First-principles data

DD-PBE0 on HSE06 geometries run on diamond cubic silicon, point defect Mo_Si, charge -1, spin 1/2, about D2d symmetry, nucleus: Si with 3 Si at 2.35 to 2.36 Å and 1 Mo at 2.41 Å, 2.41 Å from the atom with the most spin, mean of 4 alike (remark: the isotropic part lacks core polarization) finished: isotropic hyperfine interaction with the ²⁹Si nucleus = 37.4 MHz, ²⁹Si anisotropic hyperfine parameter b (with A∥ = a + 2b) = 0.92 MHz
HSE run on α-quartz silicon dioxide, point defect Pb_Si, charge +1, spin 1/2, about C1 symmetry, nucleus: Si with 4 O at 1.58 to 1.70 Å, 1.7 Å from the atom with the most spin (remark: HSE06, which gave the structure, may spread the hole too far; the isotropic part lacks core polarization) finished: isotropic hyperfine interaction with the ²⁹Si nucleus = 31.4 MHz, ²⁹Si anisotropic hyperfine parameter b (with A∥ = a + 2b) = 0.71 MHz
HSE run on β-silicon nitride, H_i-Ti_Si associate, charge -2, spin 1/2, about Cs symmetry, nucleus: Si with 4 N at 1.63 to 1.76 Å, 3.02 Å from the atom with the most spin, mean of 2 alike (remark: the isotropic part lacks core polarization) finished: isotropic hyperfine interaction with the ²⁹Si nucleus = -1.65 MHz, ²⁹Si anisotropic hyperfine parameter b (with A∥ = a + 2b) = 0.66 MHz
DD-PBE0 on HSE06 geometries run on 4H-SiC (P63mc), Mg on Si's site next to interstitial H, 4H polytype, charge 0, spin 1/2, on the quasi-cubic site of Si, about C1 symmetry, nucleus: Si with 4 C at 1.85 to 1.89 Å, 1.85 Å from the atom with the most spin, the higher in isotropic coupling's size of 2 such (remark: the isotropic part lacks core polarization) finished: isotropic hyperfine interaction with the ²⁹Si nucleus = 26.2 MHz, ²⁹Si anisotropic hyperfine parameter b (with A∥ = a + 2b) = -1.46 MHz
r2SCAN on HSE06 geometries run on zinc-blende SiGe (F-43m), P on Si's site next to a vacancy of Si, an ordered alloy, charge 0, spin 1/2, about C1 symmetry, nucleus: Si with 4 Ge at 2.40 to 2.49 Å, 5.81 Å from the atom with the most spin (remark: the ground state is unsure; the isotropic part lacks core polarization) finished: isotropic hyperfine interaction with the ²⁹Si nucleus = -34.7 MHz, ²⁹Si anisotropic hyperfine parameter b (with A∥ = a + 2b) = -5.13 MHz
PBEsol on HSE06 geometries run on disilicon dinitride oxide (Cmc2_1), V_Si-V_O associate, charge 0, spin 1, about C1 symmetry, nucleus: Si with 1 O at 1.64 Å and 3 N at 1.71 to 1.74 Å, 4.55 Å from the atom with the most spin (remark: the ground state is unsure; the isotropic part lacks core polarization) finished: isotropic hyperfine interaction with the ²⁹Si nucleus = 3.26 MHz, ²⁹Si anisotropic hyperfine parameter b (with A∥ = a + 2b) = -1.04 MHz